At the GGA-PBEsol level, orthorhombic Al₄Ni₃CuRh₄ in Amm2 shows an E_f of -0.2 eV atom⁻¹.
According to GGA-PBEsol, hexagonal Sn₂In₃RhSr₃ in P6̄2m has an E_f of -0.5 eV atom⁻¹.
At the GGA-PBEsol level, tetragonal ordered ZnSe₀.₅Te₀.₅ in I4̄2d shows an E_f of -0.5 eV atom⁻¹.
According to WC, trigonal Al₆N₅As in P31m (remark: doubtful: it includes the strain energy of another functional's geometry) has an E_f of -1.3 eV atom⁻¹.
At the r2SCAN+rVV10 level, Hf3TiS3Se5 in Pm shows an E_f of -1.6 eV atom⁻¹.
According to r²SCAN, tetragonal MgCs₂Cl₄ in I4/mmm has an E_f of -2.3 eV atom⁻¹.
According to GGA-PBEsol, monoclinic BiBa₂SbO₆ has an E_f of -2.2 eV atom⁻¹.
At the GGA-PBEsol level, Ti2Pd2Ag in P4/mbm shows an E_f of -0.4 eV atom⁻¹.